Computed values

Compound	Symmetry	System	Method	Remark	ΔV/V [%]
Pb$_2$TiSnO$_6$	No. 107	P = 3 GPa	DFT-PBE	doubtful: the cell's symmetry or starting geometry may have kept it from a lower structure	-7.006
LiLaTi2O6	I-42m	at 1.5 GPa	DFT-PBE	-	-0.924
BaAl$_4$	No. 139	P = 1 GPa	DFT-r2SCAN	-	-1.777
PtNi5Al2	R-3m	at 6 GPa	DFT-PBE	-	-2.984
Co$_2$NiGe$_6$	No. 164	P = 6 GPa	DFT (LDA)	-	-3.705
WC-type MoP	-	P = 10 GPa	DFT-PBEsol	-	-3.857
Ba3SnTi2O9	P4/mmm	at 8 GPa	DFT-PBE	-	-4.572
GaAlNP	No. 160	P = 8 GPa	DFT-PBE	-	-6.691
Cu$_2$ZnSnO$_4$	No. 99	P = 1 GPa	r2SCAN+D3(BJ)	-	-2.902
ScInGa$_2$O$_6$	No. 146	P = 12 GPa	DFT-PBEsol	-	-5.820
wurtzite LiCl	-	P = 3 GPa	DFT-PBE	-	-9.416
MgSnPbBr$_6$	No. 149	P = 6 GPa	DFT-PBEsol	-	-12.69
MgZn$_4$O$_5$	No. 160	P = 10 GPa	DFT-PBEsol	-	-6.035
YAl$_2$Si$_2$	No. 164	P = 6 GPa	DFT-PBEsol	-	-6.132
ZnSnO$_2$	No. 99	P = 6 GPa	rev-vdW-DF2	-	-16.13
KLaCr2O6	P4/mmm	at 4 GPa	DFT-PBE	-	-2.155
Ba$_2$TiNbO$_6$	No. 123	P = 2.5 GPa	DFT-PBEsol	-	-1.329
Pb$_2$ZrTiO$_6$	No. 123	P = 2.5 GPa	DFT-PBEsol	-	-1.362
Sb$_2$S$_2$Te	No. 139	P = 2 GPa	DFT-PBEsol	-	-3.145
Mo5B2Si	I4/mcm	at 5 GPa	DFT-r2SCAN	-	-1.694
GePb$_2$C$_2$	No. 160	P = 6 GPa	rVV10	-	-10.16
KInHf$_2$O$_6$	No. 123	P = 7.5 GPa	DFT-r2SCAN	-	-3.960
PbBiSbTe$_4$	No. 119	P = 1 GPa	DFT-r2SCAN	-	-2.389
Al$_2$NP	No. 156	P = 6 GPa	DFT (LDA)	-	-4.447